HSE06 run on Eu2PBr (R-3m) finished: max. atomic spin moment ms = 6.703 Bohr magnetons
HSE06 run on Sc2VFeO6 (P21/c) finished: max. atomic spin moment ms = 4.156 Bohr magnetons
PBEsol+SOC run on UGeO4 (I41/a), (0 0 1) surface, 5.5 Å thick layer finished: max. atomic spin moment ms = 1.568 Bohr magnetons, largest magnitude of the atomic orbital moment μL = 2.136 Bohr magnetons
PBEsol run on M-YTaO4 (C2/c), arsenic-for-oxygen substitution (3-fold site), on 1 of 16 sublattice sites (remark: doubtful: differences from other cells or methods may come from unequal k-meshes, smearings or other settings) finished: max. atomic spin moment ms = 0.280 Bohr magnetons
PBEsol run on V2Rh3 (Immm), (0 1 0) surface, 5.4 Å thick layer (remark: doubtful: the cells may differ in a second way, such as a distortion that only some of them made, so their differences needn't come from the stated change) finished: max. atomic spin moment ms = 1.442 Bohr magnetons
PBEsol run on zinc-blende InP, cobalt-for-indium substitution, on 1 of 16 sublattice sites finished: max. atomic spin moment ms = 1.276 Bohr magnetons
PBEsol run on NpSeO5, 2D form (remark: doubtful) finished: max. atomic spin moment ms = 0.767 Bohr magnetons
HSE06 run on 1T-CrTe2 (P-3m1), 2D form, 1 monolayer finished: max. atomic spin moment ms = 3.200 Bohr magnetons
r2SCAN run on Rb2RuCl4Br2 (I4/mmm), (100) surface, 14.2 Å film finished: max. atomic spin moment ms = 1.466 Bohr magnetons
optB88-vdW run on TlCdCrCl6 (P312), (11-20) surface, 9.7 Å thick layer finished: max. atomic spin moment ms = 2.792 Bohr magnetons
r2SCAN run on NdO2 (C2/m), (010) surface, 4.0 Å film finished: max. atomic spin moment ms = 2.852 Bohr magnetons
r²SCAN+rVV10 run on VBiO3 (Pnma), (1 0 0) surface, 5.6 Å thick layer finished: max. atomic spin moment ms = 1.168 Bohr magnetons
PBEsol run on Hf6Fe5Co (Immm), (0 0 1) surface, 13.2 Å thick layer (remark: doubtful) finished: max. atomic spin moment ms = 0.441 Bohr magnetons
vdW-DF2 run on Cs2LiCrBr6 (P-3m1), (10-10) surface, 12.9 Å thick layer finished: max. atomic spin moment ms = 2.848 Bohr magnetons
r2SCAN run on Ta2VO6 (C2/m) finished: max. atomic spin moment ms = 2.377 Bohr magnetons
MVS run on PuI3 (Cmcm), 2D form, 1 monolayer finished: max. atomic spin moment ms = 4.995 Bohr magnetons
HSE06 run on Cs2KMoBrCl5 (I4mm) finished: max. atomic spin moment ms = 2.538 Bohr magnetons, E_mix (ref. Cs2KMoBr6 and Cs2KMoCl6, both Fm-3m) = 1.981 meV/atom
TASK run on Tl2ReCl6 (Fm-3m) (remark: not the ground state) finished: max. atomic spin moment ms = 2.722 Bohr magnetons
optB88-vdW run on KFeAgF6 (C2), (1 0 0) surface, 5.9 Å thick layer finished: max. atomic spin moment ms = 3.984 Bohr magnetons
HSE06 run on Ti5V3O16 (P1) finished: max. atomic spin moment ms = 0.827 Bohr magnetons
optB86b-vdW run on ReOCl4 (I4) finished: max. atomic spin moment ms = 0.680 Bohr magnetons
SCAN+rVV10 run on ordered K0.5Rb0.5UO3 (Fm-3m) finished: max. atomic spin moment ms = 1.072 Bohr magnetons
r2SCAN run on scheelite GdVO4, (0 0 1) surface, 5.6 Å thick layer finished: max. atomic spin moment ms = 6.913 Bohr magnetons
r2SCAN run on K2CuVSe4 (Fddd), (1 0 0) surface, 4.2 Å thick layer finished: max. atomic spin moment ms = 2.461 Bohr magnetons
r2SCAN run on GdBi2O4Cl (P4/mmm) finished: max. atomic spin moment ms = 6.746 Bohr magnetons
HISS run on TiVO4 (Pmma), (100) surface, 7.6 Å film (remark: doubtful: the result may have an error that comes from the set-up or the analysis) finished: max. atomic spin moment ms = 1.303 Bohr magnetons
HSE06 run on rhombohedral NdOF (R-3m) finished: max. atomic spin moment ms = 2.888 Bohr magnetons
r2SCAN run on Sr2CoReO6 (P21/c), (0 1 0) surface, 11.0 Å thick layer (remark: not the ground state; doubtful) finished: max. atomic spin moment ms = 2.490 Bohr magnetons
r2SCAN run on V5CrPd2 (P-4m2) (remark: doubtful) finished: max. atomic spin moment ms = 2.562 Bohr magnetons
HSE06 run on delafossite ScCuO2 (R-3m), Bi substituting for Cu, 1 in 7 (remark: doubtful: differences from other cells or methods may come from unequal k-meshes, smearings or other settings) finished: max. atomic spin moment ms = 0.248 Bohr magnetons
r2SCAN run on Mn2Ag2AlS6 (C2/m), (0 1 0) surface, 10.1 Å thick layer finished: max. atomic spin moment ms = 3.582 Bohr magnetons
r2SCAN run on MnSb2O6 (P-31m), (11-20) surface, 7.8 Å film finished: max. atomic spin moment ms = 4.388 Bohr magnetons